According to rev-vdW-DF2, the band of the antisymmetric deformation of CH3 bonded to Si (16 modes per cell) on α-cristobalite SiO2(101) with 4.9 Si-CH3 per nm² (1.6 nm² cell) (remark: such values missed their lab check in r2SCAN+rVV10) has an ω_harm (intensity-weighted mean) of 1393 1/cm.

At the rev-vdW-DF2 level, the band of the Ge-Si stretch of SiH3 bonded to Ge (mixed with the motion of the slab's own bonds; one mode per cell) at the reacting site after the step SiH3Cl(g) → SiH3* + Cl* (at neighbouring atoms of two dimers in one row (bare Ge and bare Ge)) on Si(001)-(2×1) surface terminated with hydrogen except at the reaction site (cell covering 2.4 square nanometres) (remark: the product may have lower forms) shows a harmonic vibrational wavenumber ν̃ of 336 1/cm.

According to HSE06 at r²SCAN's lattice, the H_i–N_i complex in 4H-SiC (#186) (4H polytype, charge +1, Cs symmetry, local vibrational mode: the 3rd highest of 5, mainly a stretch of C-N) has an ω_harm of 1434 1/cm.

According to rev-vdW-DF2, the band of the O-H stretch of hydrogen-bonded OH bonded to two Hf (the lower in wavenumber of 2 such; one mode per cell) at the reacting site after the step O-H* + MoO2Cl2 → O-MoO2Cl* + HCl on hydroxylated monoclinic HfO2(-111), with 2.3 terminal OH and 2.3 bridging OH per nm² (1.3 nm² cell) (remark: such values missed their lab check in r2SCAN+rVV10; the product may have lower forms) has a harmonic vibrational wavenumber ν̃ of 3065 1/cm.

At the rev-vdW-DF2 level, the band of the scissor of SiH2 bonded to I and N (one mode per cell) at the reacting site after the step N-H* + SiH2I2 → N-SiH2I* + HI on β-Si3N4(0001) with surface densities of 6.0 nm⁻² for NH2 and 6.0 nm⁻² for NH (cell covering 1.5 square nanometres) (remark: such values missed their lab check in r2SCAN+rVV10; the product may have lower forms) shows a harmonic vibrational wavenumber ν̃ of 899 1/cm.